DFT results

## interstitial O at the coincidence interface of B20 CoSi(001) with TiN(001), one solute atom per 0.77 nm², matched at 4:9 surface cells, rotated by 0°, TiN strained by -2.4% and -2.4%
RPBE results
remark: not checked against measurements; an idealized interface, with no sites tried inside the TiN; the interface was relaxed in a higher electronic state
most negative segregation energy from an interstitial site in bulk CoSi (negative if segregation is favoured): -3.33 eV